Simulation summary

## the gas-phase dissociative ionization e⁻ + OsO3F2 → OsO2F2⁺ + O + 2 e⁻
ωB97M-V//ωB97X-D3(BJ) results
remark: not checked against measurements
minimum energy thermochemically required for the reaction at 0 K: 13.65 eV

## hydrogenated amorphous silicon carbide (SiC:H) with 42% H (modelled as Si40C44H60), reaction Si-C + HF → Si-F + H-C of one molecule with one Si-C bond, at one 1.95 Å bond picked as typical, with the attacked Si bonded to 1 H and 3 C, and the leaving C to 4 Si at angles of 108°, 109° and 110° to the bond
r2SCAN+rVV10 results
remark: this method missed its lab check on reaction energies; the glass is a bond-switching model
energy of the product minus that of the free molecule plus the empty glass: -0.81 eV